Simulation summary

r2SCAN+rVV10 with HSE06 band edges gives a missing tellurium atom in BiSb3Te6 [Cm, monoclinic] (2a (0.77, 0, 0.59), allowed μ_i giving the lowest defect ΔH_f) (remark: further charges may be stable) a defect formation energy ΔH_D,q (q = +2, E_F = E_V) of 1.07 eV, a defect formation energy ΔH_D,q (q = +1, E_F = E_V) of 1.45 eV and a defect formation energy ΔH_D,q (q = 0, E_F = E_V) of 1.71 eV.
r2SCAN+rVV10 with HSE06 band edges predicts that F on O's site in V2O5 [C2/m] (site 4i at 0.15 0 0.48, in equilibrium with the phases into which the crystal would decompose) (remark: further charges may be stable) has a defect formation energy ΔH_D,q (q = +1, E_F = E_V) of -1.99 eV and a defect formation energy ΔH_D,q (q = 0, E_F = E_V) of 0.63 eV.
r2SCAN with HSE06 band edges gives titanium on the lead site in Ti2PbO6 [C2/m, monoclinic] (equilibrated with the crystal's decomposition phases) (remark: further charges may be stable) a defect formation energy ΔH_D,q (q = +4, E_F = E_V) of -3.63 eV, a defect formation energy ΔH_D,q (q = +1, E_F = E_V) of 0.29 eV, a defect formation energy ΔH_D,q (q = 0, E_F = E_V) of 1.22 eV, a defect formation energy ΔH_D,q (q = -1, E_F = E_V) of 3.54 eV and a defect formation energy ΔH_D,q (q = -2, E_F = E_V) of 4.91 eV.
r2SCAN+rVV10 with HSE06 band edges gives a missing chlorine atom in C7H6Cl2N4 [P21/c, monoclinic] (position 4e, fractional coordinates 0.21, 0.54, 0.84, with the crystal's decomposition phases as atomic reservoirs) a defect formation energy ΔH_D,q (q = +1, E_F = E_V) of 0.70 eV, a defect formation energy ΔH_D,q (q = 0, E_F = E_V) of 1.55 eV and a defect formation energy ΔH_D,q (q = -1, E_F = E_V) of 5.17 eV.
r2SCAN+rVV10 with HSE06 band edges gives Ge on P's site in AsP [C2/m] (in the growth that favours it most) (remark: further charges may be stable) a defect formation energy ΔH_D,q (q = +1, E_F = E_V) of 0.15 eV, a defect formation energy ΔH_D,q (q = 0, E_F = E_V) of 0.22 eV and a defect formation energy ΔH_D,q (q = -1, E_F = E_V) of 0.55 eV.
r2SCAN+rVV10 with HSE06 band edges gives F on Se's site in Mg4TeSe2S [P-4m2] (in the growth that favours it most) (remark: further charges may be stable) a defect formation energy ΔH_D,q (q = +1, E_F = E_V) of -0.01 eV, a defect formation energy ΔH_D,q (q = -1, E_F = E_V) of 4.03 eV and a defect formation energy ΔH_D,q (q = -2, E_F = E_V) of 7.53 eV.
r2SCAN+rVV10 with HSE06 band edges predicts that a missing rubidium atom in rubidium triiodide (RbI3) [Pnma, orthorhombic] (equilibrated with the crystal's decomposition phases) has a defect formation energy ΔH_D,q (q = +1, E_F = E_V) of 0.82 eV, a defect formation energy ΔH_D,q (q = 0, E_F = E_V) of 0.97 eV and a defect formation energy ΔH_D,q (q = -1, E_F = E_V) of 1.75 eV.
r2SCAN with HSE06 band edges predicts that a missing germanium atom in AlTlGeS3 [P21/m, monoclinic] (Δμ at the growth limit of lowest defect ΔH_f) has a defect formation energy ΔH_D,q (q = 0, E_F = E_V) of 0.78 eV, a defect formation energy ΔH_D,q (q = -1, E_F = E_V) of 0.80 eV and a defect formation energy ΔH_D,q (q = -2, E_F = E_V) of 0.85 eV.
r2SCAN with HSE06 band edges gives magnesium on the aluminum site in calcium ferrite-type magnesium aluminate (4c site (0.06, 0.25, 0.38), most favorable growth conditions for this defect) (remark: further charges may be stable) a defect formation energy ΔH_D,q (q = 0, E_F = E_V) of 1.47 eV and a defect formation energy ΔH_D,q (q = -1, E_F = E_V) of 3.00 eV.
r2SCAN with HSE06 band edges predicts that O vacancy in CaMgP2O7 [P-1] (site 2i at 0.37 0.1 0.66, in the growth that favours it most) (remark: further charges may be stable) has a defect formation energy ΔH_D,q (q = +2, E_F = E_V) of -4.08 eV, a defect formation energy ΔH_D,q (q = +1, E_F = E_V) of -1.09 eV and a defect formation energy ΔH_D,q (q = 0, E_F = E_V) of 1.49 eV.
r2SCAN with HSE06 band edges gives substitutional oxygen on the sulfur site in arsenopyrite iron arsenic sulfide (Δμ at the growth limit of lowest defect ΔH_f) a defect formation energy ΔH_D,q (q = +2, E_F = E_V) of 1.11 eV, a defect formation energy ΔH_D,q (q = +1, E_F = E_V) of 1.55 eV, a defect formation energy ΔH_D,q (q = 0, E_F = E_V) of 2.05 eV, a defect formation energy ΔH_D,q (q = -1, E_F = E_V) of 2.99 eV and a defect formation energy ΔH_D,q (q = -2, E_F = E_V) of 4.52 eV.
r2SCAN with HSE06 band edges gives substitutional nitrogen on the oxygen site in SnAl4O7 [Pmn21, orthorhombic] (Wyckoff position 4b at (0.22, 0.36, 0.17), most favourable chemical potential limit for the defect) (remark: further charges may be stable) a defect formation energy ΔH_D,q (q = 0, E_F = E_V) of 2.72 eV and a defect formation energy ΔH_D,q (q = -1, E_F = E_V) of 4.83 eV.